Calculations on Pd₄AgAu₂ (C2) (Imm2 order) with SCAN+rVV10 (remark: doubtful: it includes the strain energy of another functional's geometry) yield an energy relative to the C2/c order of 6.938 meV/atom.

Calculations on ordered Ba₀.₅Sr₀.₅PbS₂ (P2/m) with LDA (remark: doubtful) yield a hole mass (harmonic mean over directions) of 0.314 m_e.

With r2SCAN+SOC, we obtain for Ta₂Nb₃Ti₂ (R-3m) a volume of 17.7 Å³/atom.

Calculations on Ba8LaYSe10 (P4) with optPBE-vdW yield a computed band gap of 0.00 eV.

Calculations on ordered Na₀.₈K₀.₂I (R-3m) with GW (G₀W₀@r2SCAN) yield a computed smallest direct gap of 5.919 eV.

With HSEsol+SOC, we obtain for HfTa2Ge2 (P4/mbm) a computed band gap of 0.00 eV.

Calculations on LaSc₂Si₄ (Immm) (-1.5% biaxial strain in the (001) plane) with r²SCAN yield a volume of 19.2 Å³/atom.

Calculations on Ag2ScAsSe4 (Imma) with N12 yield a volume of 21.0 Å³/atom.